TM gives Pt_Al in FeAl (iron monoaluminide) (space group Pm-3m, #221) (1/16 substitution) a density of states within about 0.4 eV of the Fermi energy of 1.109 states/eV per atom, a near-EF spin polarization of -49.96 % and a largest single-site spin moment (m_max) of 0.954 μ_B.